With DFT-PBEsol, we obtain for a Zn_Sn center in SnCo3Ge2 (tin cobalt germanide) in P6/mmm (sublattice concentration 1/6) a DOS within ~0.4 eV of EF of 0.740 states/eV per atom.
With DFT-PBEsol, we obtain for a neutral Se vacancy (next to 2 As) in BaAs2Te2Se6 in P-1 (33-atom cell) an average outward displacement of the defect's nearest neighbors of -0.494 Å and a maximum host-atom displacement of 0.946 Å.
With hybrid DFT (HSE06), we obtain for the (010) surface of Sc6IrAg5 in Cmmm (7.1 Å film) a DOS within ~0.2 eV of EF of 0.631 states/eV per atom.
With DFT-PBEsol, we obtain for a (0001) film of TiGe2 (about 11 Å thick) a lattice constant a of 4.881 Å, a lattice constant b of 8.453 Å, a mean nearest-neighbour distance of 2.635 Å and a thickness between the outermost atoms of 9.097 Å.
Calculations on IrSnTe4 (iridium tin telluride) in C2/m with DFT (LDA) yield a DOS within ~0.2 eV of EF of 0.411 states/eV per atom.
With SCAN+rVV10, we obtain for a neutral Si_Ni center (10-fold site) in CeNi9Si2 (cerium nickel silicide) in I4_1/amd (24-atom supercell) (remark: doubtful: the average over energy may be far from the value at the Fermi level itself, and can even change the other way) a DOS within ~0.4 eV of EF of 1.011 states/eV per atom.
Calculations on La2TiZnBi2O2 in P-4m2 with DFT-PBEsol yield a DOS within ~0.4 eV of EF of 0.602 states/eV per atom.
With SCAN+rVV10, we obtain for Mo2Si3C5 in Cm a DOS within ~0.4 eV of EF of 0.296 states/eV per atom.
Calculations on a (101)-oriented surface of Co-Zn-Al compound Co2ZnAl3 in P4/mmm (t_film = 10.9 Å) with HSEsol (remark: doubtful: it includes the strain energy of another functional's geometry) yield a surface energy of 2.0 J m-2.
Calculations on a (100)-oriented surface of RuFeSi (ruthenium iron silicide) in Cmcm (t_film = 5.7 Å) with PBEsol+DMFT yield a long-time d-shell moment in the paramagnet (maximum over sites) of 2.260 μB and a max. d-shell μ_inst of 2.590 μB.
Calculations on a Hg_Ga center (site 2 of 6) in a sheet of Ga6Te5Se (sublattice concentration 1/18) with DFT-PBEsol yield a substitutional energy of 1.2 eV.
Calculations on ordered Mo0.75W0.25Pt in Fmm2 with BLYP (remark: doubtful: it includes the strain energy of another functional's geometry) yield a formation energy of -0.2 eV atom⁻¹.
Calculations on Ti4Co5Cu in P4/mmm with DFT-PBEsol yield a DOS within ~0.2 eV of EF of 0.862 states/eV per atom, an arithmetic mean of the Voigt and Reuss shear moduli of 59.92 GPa, a VRH Young's modulus of 163.2 GPa, a stiffness matrix element C11 of 246.1 GPa, a stiffness matrix element C12 of 203.4 GPa and a stiffness matrix element C13 of 139.1 GPa.
Calculations on a (110)-oriented surface of Li2ZnSi (lithium zinc silicide) in F-43m (t_film = 8.5 Å) with hybrid DFT (HSE06) (remark: doubtful) yield a work function Φ of 3.0 eV.
With BLYP+D3, we obtain for the ordered CdS0.5Te0.5(100) surface in Pmn2_1 (t_film = 13.1 Å) an electron affinity (EA) of 3.8 eV.
With rev-vdW-DF2, we obtain for a neutral Ga vacancy (site 4 of 6) in Ga6N5Sb in Pm (24-atom cell, from the pure elements) (remark: doubtful: it includes the strain energy of another functional's geometry) a ΔEf of 4.1 eV.
With MS0, we obtain for the Cr-Ir-Rh compound CrIr2Rh in I-4m2 a calculated Eg of 0.0 eV.
Calculations on a (110)-oriented surface of Mg-Mo-Ir compound MgMo4Ir5 in P4/mmm (t_film = 7.8 Å) with DFT (r2SCAN) yield a surface energy of 3.1 J m-2.
With r²SCAN+D4, we obtain for Na3Sr3La3OF17 in P1 a maximum local spin moment of 0.903 μB.
With DFT (r2SCAN), we obtain for a (100)-oriented surface of Ca2Pd6Sb (calcium palladium antimonide) in C2/m (t_film = 4.7 Å) a surface energy of 1.2 J m-2.
Calculations on a P_C center in Ta2CSeTe in P3m1 (sublattice concentration 1/7) with MVS yield a DOS within ~0.4 eV of EF of 0.239 states/eV per atom.
With DFT (r2SCAN), we obtain for a Ru_Zr center in rocksalt zirconium(III) nitride in Fm-3m (x_Ru = 12.5%) a lattice constant a of 4.600 Å, an average nearest-neighbor distance at the 6-coordinate dopant site of 2.394 Å and a per-atom volume change ΔV/V0 of 0.882 %.
Calculations on a (100)-oriented surface of SrPd2Sb (strontium palladium antimonide) in Pnma (t_film = 7.8 Å) with hybrid DFT (HSE06) yield a DOS within ~0.2 eV of EF of 0.551 states/eV per atom.
Calculations on the ordered ScTe0.5S0.5(11-20) surface in P6_3/mmc (t_film = 7.6 Å) with HISS yield a calculated Eg of 0.0 eV.
Calculations on the Pb4SnSSe4(010) surface in C2/m (t_film = 4.3 Å) with HISS (remark: doubtful: it includes the strain energy of another functional's geometry) yield a surface energy of 0.2 J m-2.
With HISS+SOC, we obtain for YSc2H3I6 in Cm (remark: doubtful: it includes the strain energy of another functional's geometry) a ΔH_mix relative to ScHI2 (R3m) and YHI2 (R3m) of 7.822 meV atom⁻¹.
Measurements on undoped SrHfO3 (cubic perovskite, Pm-3m) find a band gap of 6.1 eV. With DSH, we obtain for Na substituting for Hf in tetragonal SrHfO3 in I4/mcm (25% Na) a calculated largest gap near EF of 1.919 eV, a calculated energy gap between occupied and unoccupied states of 0.000 eV, a net μ_spin per cell of 3 μB and a maximum local spin moment of 0.518 μB.
With hybrid DFT (HSE06), we obtain for a neutral Rh vacancy (12-fold site) in BaRh6Ge4 in P-6m2 (33-atom cell, from the pure elements) (remark: doubtful: it includes the strain energy of another functional's geometry) a ΔEf of 1.3 eV.
Calculations on In substituting for Tl in CaTl2O4 in Cmcm (1 in 12) with DFT (LDA) (remark: doubtful: it includes the strain energy of another functional's geometry) yield a substitutional energy of -2.4 eV.
Calculations on a neutral Y_Al center (next to 10 Al) in Y-Ru-Al compound YRuAl11 in P-1 (26-atom cell, μi = μi(pure element)) with hybrid DFT (HSE06) (remark: doubtful: it includes the strain energy of another functional's geometry) yield a ΔEf of 0.7 eV.
Calculations on Ga2AlInAs3Sb in Cm with N12 (remark: doubtful: it includes the strain energy of another functional's geometry) yield a ΔH_mix relative to Ga2Al2As3Sb (Cmm2) and Ga2In2As3Sb (Cmm2) of 5.408 meV atom⁻¹.
With DFT (r2SCAN), we obtain for a neutral O interstitial in BaHSI in P63mc (32-atom cell) a calculated largest gap near EF of 3.669 eV and a calculated energy gap between occupied and unoccupied states of 3.669 eV.